DFT results

formula, symmetry, case, method, remark, result, observed
O2V(B), #12, "(100) face, 11.5 Å film", r²SCAN, -, vacuum work function 4.92 eV, VO2 (P21/c): work function = 4.81 eV
MgCdI4, C2/m, -, rVV10, -, calculated direct band gap 2.290 eV, -
As4Ge3, #215, -, GGA-PBE, -, longitudinal wave velocity of the polycrystalline aggregate 4.076 km/s; transverse sound velocity v_t of the polycrystalline aggregate 2.349 km/s; elastic Debye temperature θ_D 269.0 K, -
BiSbSTe2, -, "Pb substituting for Bi in a sheet, 1 in 4", GGA-PBEsol, "doubtful: the moment doesn't fit the electron count, so bands are partly filled on this k-mesh", net μ_spin per cell 0.535 μ_B; largest atomic spin magnetic moment 0.090 μ_B, -
HfWO4, Cmmm, "(010) surface, 10.4 Å film", PET-OMat-S (machine-learned potential), -, surface formation energy 1.16 J m-2, -
anatase (O2Ti), -, "(110) face, 6.7 Å film", PBE+U, -, ionization energy 6.44 eV, "O2Ti (anatase, I41/amd): ionisation energy = 7.3 eV (valence band maximum relative to vacuum)"
NbTa5(100) surface, #10, 11.4 Å film, GGA-PBE, -, vacuum work function 4.05 eV, -
ZrTi3S8, Cm, -, SevenNet-0+D3(BJ) (machine-learned potential), -, formation energy per atom -1.34 eV/atom, -
WIrO4, Cmmm, "(100) surface, 6.5 Å film", GGA-PBEsol, -, vacuum work function 5.69 eV, -
SnGe2C, R3m, "Ga substituting for Ge (next to 3 Ge and 1 Sn), 1 in 14", GGA-PBE, -, DOS within ~0.4 eV of E_F 0.108 states/eV per atom, -
AlN(110) surface, #216, 15.6 Å film, PBE+D3, doubtful: it includes the strain energy of another functional's geometry, surface formation energy 2.59 J m-2, -
Mg2Pb, -, "(110) surface slab, about 10 Å thick, with Si for the outermost Pb", GGA-PBE, -, average nearest-neighbour interatomic distance 2.793 Å; separation of the outermost nuclei along the surface normal 6.831 Å; nearest-neighbour separation between a substitutional atom and the host film 2.719 Å, -
CdMgO8Zn6, #8, "N_O (site 2 of 6), 1 in 16", HSE, -, calculated largest eigenvalue gap in the neighborhood of the Fermi level 1.514 eV; calculated energy separation between the highest filled and lowest empty states 0.000 eV; net μ_spin per cell 1 μ_B; largest atomic spin magnetic moment 0.496 μ_B, -
CuAl3, C2/m, "neutral Cu-on-Al antisite (next to 9 Al and 3 Cu), 48-atom cell", r²SCAN, -, DOS within ~0.4 eV of E_F 0.327 states/eV per atom, -
ordered In0.5Ga0.5Se, -, freestanding sheet, PBE+D3(BJ), -, electron affinity (EA) 4.11 eV, -
cubic Cu5Lu, -, "Zn_Cu (6-fold site), 1 in 20", r²SCAN, -, "a-axis length 6.920 Å; doped-site bond distance d_avg, averaged over the 6 nearest neighbours 2.454 Å; volumetric strain based on volume per atom 0.691 %", -
Si2N2O, -, "(010) film, about 8 Å thick", PBE+D3, -, electron affinity (EA) 3.53 eV, -
In4Te5S, Cm, "neutral Te vacancy (site 3 of 3), 30-atom cell", r²SCAN, -, average outward displacement of the defect's nearest neighbors -0.475 Å; displacement d_max of the most displaced host atom 0.629 Å, -
BiGe2SbTe5, #8, "V_Te⁰ (site 4 of 5), 36-atom cell", r2SCAN0, doubtful, calculated largest eigenvalue gap in the neighborhood of the Fermi level 0.983 eV; calculated energy separation between the highest filled and lowest empty states 0.983 eV, -
Al4NP3, #215, -, GGA-PBEsol, -, polycrystalline shear modulus in the Voigt-Reuss-Hill approximation 54.64 GPa; E_VRH 139.5 GPa; highest Gamma-point phonon wavenumber of the calculated cell 518.0 cm⁻¹; alloy formation enthalpy from the F-43m parent compounds AlN and AlP 169.6 meV/atom; ν_H 0.277; empirically predicted hardness H_V 8.251 GPa, -
orthorhombic MgSiN2, Pna21, "neutral Si vacancy, 32-atom cell, from the pure elements", r²SCAN, doubtful: it includes the strain energy of another functional's geometry, formation energy 11.57 eV, -
Cd2HgMg2Se4Te(100) surface, #5, 19.4 Å film, HSE06@PBE, "doubtful: the cells may differ in a second way, such as a distortion that only some of them made, so their differences needn't come from the stated change", ionization energy 6.25 eV, -
antifluorite Na2Te(110) surface, -, 12.9 Å film, GGA-PBE, -, average nearest-neighbour interatomic distance 3.117 Å; film thickness measured between the outermost atomic centers 10.33 Å; closest atom–atom distance 3.076 Å, -
VWC, Pmn21, "(100) surface, 7.4 Å film", PET-OMat-S (machine-learned potential), -, surface formation energy 3.33 J m-2, -
Au3AgIn, P3m1, "neutral Au vacancy (next to 2 Ag, 6 Au and 3 In), 30-atom cell", r²SCAN, doubtful, DOS within ~0.4 eV of E_F 0.362 states/eV per atom, -
Ni3Pd, #11, -, MEAM (force field), -, compression modulus 187 GPa, -
AlN4ScY2, #166, "Y_Sc⁰, 32-atom cell, from the pure elements", LDA, -, formation energy 0.81 eV, -
C2GeSi2Sn, #156, "B_C (site 1 of 4), 1 in 12", LDA, -, DOS within ~0.4 eV of E_F 0.095 states/eV per atom, -
HfN6Ti2Zr3, #8, "Ti_Zr⁰ (site 1 of 3), 36-atom cell, from the pure elements", r²SCAN, doubtful: it includes the strain energy of another functional's geometry, formation energy -0.07 eV, -
CNbTi, #156, -, GGA-PBEsol, -, formation energy per atom -0.60 eV/atom, -
Ta3MoSe5S3, -, sheet, GGA-PBEsol, -, formation energy per atom -0.89 eV/atom, -
HfZrTiN3, Imm2, -, r2SCAN+rVV10, -, formation energy per atom -1.98 eV/atom, -